Calculated properties

formula, space group, case, theory, result
LiSbS2, Pmmm, -, PBEsol, formation energy from the elements -0.4 eV atom⁻¹
Ti2ZrHfSe8, Pmm2, "(001) biaxial strain, ε = -1%", PBEsol, mean atomic volume 23 Å^3/atom